DFT-r2SCAN run on CaMgS2 [P3m1] finished: heat of formation = -1.9 eV atom⁻¹